Calculated properties

1. Sr2GaSnTe5 [Cmc21]: r2SCAN+rVV10 ħω_p 1.77 eV, rms electron group velocity at EF 3.20 ×10⁵ m/s, product of resistivity and mean free path 56.0 ×10⁻¹⁶ Ω m², ħω_p,min 0.71 eV, largest intraband plasma frequency 2.12 eV, ρλ product along the best axis 35.9 ×10⁻¹⁶ Ω m²
2. Mo3Fe8Ru [P3m1]: r2SCAN ħω_p 2.61 eV, rms electron group velocity at EF 1.85 ×10⁵ m/s, product of resistivity and mean free path 14.9 ×10⁻¹⁶ Ω m², ħω_p,min 2.13 eV, largest intraband plasma frequency 2.82 eV, ρλ product along the best axis 13.1 ×10⁻¹⁶ Ω m²
3. TbPd2Ga [Pnma]: r2SCAN ħω_p 3.45 eV, rms electron group velocity at EF 4.01 ×10⁵ m/s, product of resistivity and mean free path 17.9 ×10⁻¹⁶ Ω m², ħω_p,min 2.92 eV, largest intraband plasma frequency 4.20 eV, ρλ product along the best axis 12.5 ×10⁻¹⁶ Ω m²
4. dysprosium bismuthide [Fm-3m]: r2SCAN+rVV10 ħω_p 2.42 eV, rms electron group velocity at EF 7.68 ×10⁵ m/s, product of resistivity and mean free path 66.0 ×10⁻¹⁶ Ω m²
5. NiPt2 [I4/mmm]: r2SCAN ħω_p 7.40 eV, rms electron group velocity at EF 6.22 ×10⁵ m/s, product of resistivity and mean free path 6.36 ×10⁻¹⁶ Ω m², ħω_p,min 6.62 eV, largest intraband plasma frequency 7.76 eV, ρλ product along the best axis 5.77 ×10⁻¹⁶ Ω m²
6. Sr6PtAu2 [P21/c]: r2SCAN ħω_p 1.93 eV, rms electron group velocity at EF 3.02 ×10⁵ m/s, product of resistivity and mean free path 42.3 ×10⁻¹⁶ Ω m², ħω_p,min 1.79 eV, largest intraband plasma frequency 2.12 eV, ρλ product along the best axis 34.9 ×10⁻¹⁶ Ω m²
7. Mg2GaBi [P4/mmm]: r2SCAN ħω_p 7.53 eV, rms electron group velocity at EF 12.9 ×10⁵ m/s, product of resistivity and mean free path 11.5 ×10⁻¹⁶ Ω m², ħω_p,min 7.47 eV, largest intraband plasma frequency 7.56 eV, ρλ product along the best axis 11.4 ×10⁻¹⁶ Ω m²
8. La4RhGe3 [Pmm2]: r2SCAN ħω_p 2.28 eV, rms electron group velocity at EF 2.75 ×10⁵ m/s, product of resistivity and mean free path 28.9 ×10⁻¹⁶ Ω m², ħω_p,min 1.41 eV, largest intraband plasma frequency 2.82 eV, ρλ product along the best axis 20.8 ×10⁻¹⁶ Ω m²
9. RhIr3 [Pm-3m]: r2SCAN ħω_p 9.87 eV, rms electron group velocity at EF 7.40 ×10⁵ m/s, product of resistivity and mean free path 3.95 ×10⁻¹⁶ Ω m²
10. NiAuSe4 [P2/m]: r2SCAN ħω_p 2.42 eV, rms electron group velocity at EF 4.61 ×10⁵ m/s, product of resistivity and mean free path 40.7 ×10⁻¹⁶ Ω m², ħω_p,min 1.78 eV, largest intraband plasma frequency 3.01 eV, ρλ product along the best axis 27.0 ×10⁻¹⁶ Ω m²
11. SrLa3Al8 [R3m]: r2SCAN ħω_p 3.30 eV, rms electron group velocity at EF 3.80 ×10⁵ m/s, product of resistivity and mean free path 18.4 ×10⁻¹⁶ Ω m², ħω_p,min 3.18 eV, largest intraband plasma frequency 3.36 eV, ρλ product along the best axis 17.4 ×10⁻¹⁶ Ω m²
12. BaTi2Nb2O6 [P4/mmm]: r2SCAN+U ħω_p 1.90 eV, rms electron group velocity at EF 3.54 ×10⁵ m/s, product of resistivity and mean free path 53.1 ×10⁻¹⁶ Ω m², ħω_p,min 0.83 eV, largest intraband plasma frequency 2.25 eV, ρλ product along the best axis 39.2 ×10⁻¹⁶ Ω m²
13. BiScSe [P4/nmm]: r2SCAN+rVV10 ħω_p 5.03 eV, rms electron group velocity at EF 7.30 ×10⁵ m/s, product of resistivity and mean free path 15.3 ×10⁻¹⁶ Ω m², ħω_p,min 1.44 eV, largest intraband plasma frequency 6.07 eV, ρλ product along the best axis 10.6 ×10⁻¹⁶ Ω m²
14. YZr2Ga4 [I4/mmm]: r2SCAN ħω_p 3.86 eV, rms electron group velocity at EF 4.04 ×10⁵ m/s, product of resistivity and mean free path 14.3 ×10⁻¹⁶ Ω m², ħω_p,min 3.24 eV, largest intraband plasma frequency 4.87 eV, ρλ product along the best axis 9.28 ×10⁻¹⁶ Ω m²
15. BaLaMnSe4 [Cmcm]: r2SCAN+rVV10 ħω_p 1.38 eV, rms electron group velocity at EF 3.81 ×10⁵ m/s, product of resistivity and mean free path 107 ×10⁻¹⁶ Ω m², ħω_p,min 0.91 eV, largest intraband plasma frequency 1.58 eV, ρλ product along the best axis 82.4 ×10⁻¹⁶ Ω m²
16. LaAu2Ge3 [I4/mmm]: r2SCAN ħω_p 3.90 eV, rms electron group velocity at EF 6.23 ×10⁵ m/s, product of resistivity and mean free path 22.0 ×10⁻¹⁶ Ω m², ħω_p,min 2.21 eV, largest intraband plasma frequency 4.52 eV, ρλ product along the best axis 16.8 ×10⁻¹⁶ Ω m²
17. TiCrRhAl [F-43m]: r2SCAN ħω_p 1.28 eV, rms electron group velocity at EF 1.05 ×10⁵ m/s, product of resistivity and mean free path 34.0 ×10⁻¹⁶ Ω m², transport spin polarisation -94 %
18. Zr2NiSiP [P63/mmc]: r2SCAN ħω_p 3.71 eV, rms electron group velocity at EF 4.25 ×10⁵ m/s, product of resistivity and mean free path 15.4 ×10⁻¹⁶ Ω m², ħω_p,min 3.47 eV, largest intraband plasma frequency 4.16 eV, ρλ product along the best axis 13.1 ×10⁻¹⁶ Ω m²
19. CaCu2ZnGa [Imm2]: r2SCAN ħω_p 5.99 eV, rms electron group velocity at EF 7.54 ×10⁵ m/s, product of resistivity and mean free path 11.1 ×10⁻¹⁶ Ω m², ħω_p,min 5.42 eV, largest intraband plasma frequency 6.46 eV, ρλ product along the best axis 9.26 ×10⁻¹⁶ Ω m²
20. La3MgCo8 [P3m1]: r2SCAN ħω_p 1.77 eV, rms electron group velocity at EF 1.78 ×10⁵ m/s, product of resistivity and mean free path 30.2 ×10⁻¹⁶ Ω m², ħω_p,min 0.85 eV, largest intraband plasma frequency 2.08 eV, ρλ product along the best axis 22.3 ×10⁻¹⁶ Ω m²
21. Pd6Au5Sb [Immm]: r2SCAN ħω_p 5.00 eV, rms electron group velocity at EF 7.60 ×10⁵ m/s, product of resistivity and mean free path 15.7 ×10⁻¹⁶ Ω m², ħω_p,min 4.65 eV, largest intraband plasma frequency 5.56 eV, ρλ product along the best axis 13.3 ×10⁻¹⁶ Ω m²
22. MnCuAu2 [Pmmn]: r2SCAN ħω_p 7.16 eV, rms electron group velocity at EF 9.01 ×10⁵ m/s, product of resistivity and mean free path 9.45 ×10⁻¹⁶ Ω m², ħω_p,min 6.73 eV, largest intraband plasma frequency 7.63 eV, ρλ product along the best axis 8.55 ×10⁻¹⁶ Ω m²
23. Ba2Te2Se5 [Imma]: r2SCAN+rVV10 ħω_p 3.88 eV, rms electron group velocity at EF 9.76 ×10⁵ m/s, product of resistivity and mean free path 34.1 ×10⁻¹⁶ Ω m², ħω_p,min 2.97 eV, largest intraband plasma frequency 4.98 eV, ρλ product along the best axis 23.2 ×10⁻¹⁶ Ω m²
24. Ta2MnRu [Fm-3m]: r2SCAN ħω_p 4.34 eV, rms electron group velocity at EF 3.86 ×10⁵ m/s, product of resistivity and mean free path 11.7 ×10⁻¹⁶ Ω m²
25. PrCuSn2 [Cmcm]: r2SCAN ħω_p 2.95 eV, rms electron group velocity at EF 6.34 ×10⁵ m/s, product of resistivity and mean free path 39.1 ×10⁻¹⁶ Ω m², ħω_p,min 2.16 eV, largest intraband plasma frequency 3.50 eV, ρλ product along the best axis 30.7 ×10⁻¹⁶ Ω m²
26. Y4Al2P [C2/m]: r2SCAN ħω_p 2.62 eV, rms electron group velocity at EF 3.20 ×10⁵ m/s, product of resistivity and mean free path 26.0 ×10⁻¹⁶ Ω m², ħω_p,min 1.94 eV, largest intraband plasma frequency 3.30 eV, ρλ product along the best axis 17.0 ×10⁻¹⁶ Ω m²
27. MgHf2Pd2 [P4/mbm]: r2SCAN ħω_p 3.44 eV, rms electron group velocity at EF 3.86 ×10⁵ m/s, product of resistivity and mean free path 17.2 ×10⁻¹⁶ Ω m², ħω_p,min 2.86 eV, largest intraband plasma frequency 4.37 eV, ρλ product along the best axis 10.9 ×10⁻¹⁶ Ω m²
28. La2YIn [I4/mmm]: r2SCAN ħω_p 3.72 eV, rms electron group velocity at EF 3.86 ×10⁵ m/s, product of resistivity and mean free path 14.4 ×10⁻¹⁶ Ω m², ħω_p,min 3.38 eV, largest intraband plasma frequency 3.88 eV, ρλ product along the best axis 12.8 ×10⁻¹⁶ Ω m²
29. EuCu2Sn2 [C2/m]: r2SCAN ħω_p 4.19 eV, rms electron group velocity at EF 5.08 ×10⁵ m/s, product of resistivity and mean free path 15.1 ×10⁻¹⁶ Ω m², ħω_p,min 3.60 eV, largest intraband plasma frequency 4.59 eV, ρλ product along the best axis 13.1 ×10⁻¹⁶ Ω m²
30. PdAuZnIn [F-43m]: r2SCAN ħω_p 8.48 eV, rms electron group velocity at EF 13.0 ×10⁵ m/s, product of resistivity and mean free path 8.91 ×10⁻¹⁶ Ω m²
31. Sc12MgIn3 [P4/mmm]: r2SCAN ħω_p 2.48 eV, rms electron group velocity at EF 2.76 ×10⁵ m/s, product of resistivity and mean free path 24.2 ×10⁻¹⁶ Ω m², ħω_p,min 2.14 eV, largest intraband plasma frequency 2.63 eV, ρλ product along the best axis 21.5 ×10⁻¹⁶ Ω m²
32. La6Pt2AuN [P21/c]: r2SCAN ħω_p 1.77 eV, rms electron group velocity at EF 2.01 ×10⁵ m/s, product of resistivity and mean free path 34.3 ×10⁻¹⁶ Ω m², ħω_p,min 1.61 eV, largest intraband plasma frequency 1.98 eV, ρλ product along the best axis 29.0 ×10⁻¹⁶ Ω m²